Simulation summary

We ran r2SCAN+rVV10 on a free-standing (101) film of 8 cation layers cut from polar orthorhombic (Pca21) ZrO2 (polar axis c, with 1 H2O taken up on each face per 37 Å² cell) (remark: not checked against measurements; it may have no barrier to the lower form; only metastable) and found that its bulk-referenced out-of-plane strain between cation planes 7 and 8 (labeled from the face with positive bound polarization charge) is -8.8 %.
When a free-standing Hf0.5Zr0.5O2 slab (parent phase: antipolar orthorhombic Pbca, orientation: (210), cation layers: 12) (indexed on a 10.0 × 5.2 × 5.1 Å cell, Hf and Zr in alternate planes, bare) is calculated with r2SCAN+rVV10 (remark: this method missed its lab check), the bulk-referenced out-of-plane strain between cation planes 7 and 8 (labeled from the higher-vacuum-level side) is -0.9 %, the bulk-referenced out-of-plane strain between cation planes 8 and 9 (labeled from the higher-vacuum-level side) is 1.6 %, the bulk-referenced out-of-plane strain between cation planes 9 and 10 (labeled from the higher-vacuum-level side) is -4.6 %, the bulk-referenced out-of-plane strain between cation planes 10 and 11 (labeled from the higher-vacuum-level side) is 8.1 % and the bulk-referenced out-of-plane strain between cation planes 11 and 12 (labeled from the higher-vacuum-level side) is -17.6 %.